Calculated properties

G0W0@ωB97X-D3(BJ)//ωB97X-D3(BJ) run on gaseous WBr, name: tungsten monobromide (remark: not checked against measurements) finished: EB of occupied level 7 (numbered from the HOMO, degenerate levels grouped) = 12.0 eV, EB of occupied level 8 (numbered from the HOMO, degenerate levels grouped) = 23.1 eV
G0W0@ωB97X-D3(BJ)//ωB97X-D3(BJ) run on gaseous InH(OMe), name: hydrido(methoxo)indium (remark: not checked against measurements) finished: EB of occupied level 7 (numbered from the HOMO, degenerate levels grouped) = 15.0 eV, EB of occupied level 8 (numbered from the HOMO, degenerate levels grouped) = 15.4 eV, EB of occupied level 9 (numbered from the HOMO, degenerate levels grouped) = 21.4 eV, EB of occupied level 10 (numbered from the HOMO, degenerate levels grouped) = 24.7 eV, EB of occupied level 11 (numbered from the HOMO, degenerate levels grouped) = 24.9 eV, EB of occupied level 12 (numbered from the HOMO, degenerate levels grouped) = 29.6 eV
G0W0@ωB97X-D3(BJ)//ωB97X-D3(BJ) run on gaseous c-Si6H12, name: cyclohexasilane finished: EB of occupied level 7 (numbered from the HOMO, degenerate levels grouped) = 13.0 eV, EB of occupied level 8 (numbered from the HOMO, degenerate levels grouped) = 13.0 eV, EB of occupied level 9 (numbered from the HOMO, degenerate levels grouped) = 15.7 eV, EB of occupied level 10 (numbered from the HOMO, degenerate levels grouped) = 16.4 eV, EB of occupied level 11 (numbered from the HOMO, degenerate levels grouped) = 18.1 eV, EB of occupied level 12 (numbered from the HOMO, degenerate levels grouped) = 19.2 eV
G0W0@ωB97X-D3(BJ)//ωB97X-D3(BJ) run on gaseous IrH(CO)2, name: dicarbonylhydridoiridium (remark: not checked against measurements) finished: EB of occupied level 7 (numbered from the HOMO, degenerate levels grouped) = 16.1 eV, EB of occupied level 8 (numbered from the HOMO, degenerate levels grouped) = 17.1 eV, EB of occupied level 9 (numbered from the HOMO, degenerate levels grouped) = 19.0 eV, EB of occupied level 10 (numbered from the HOMO, degenerate levels grouped) = 19.6 eV, EB of occupied level 11 (numbered from the HOMO, degenerate levels grouped) = 35.0 eV